At the r2SCAN+rVV10 level, the 6-cation-layer brookite TiO2(001) slab in vacuum (indexed with a = 9.2 Å, b = 5.4 Å, c = 5.1 Å, coverage of 1 H2O per 50 Å² on each surface) (remark: not checked against measurements; these methods wrongly put other TiO2 phases below rutile) shows an energy relative to the bulk rutile (P42/mnm) phase and free H2O at 0 K of 218.8 meV per cation and an energy of the crystal that it was cut from relative to the bulk rutile (P42/mnm) phase of -15.8 meV per cation.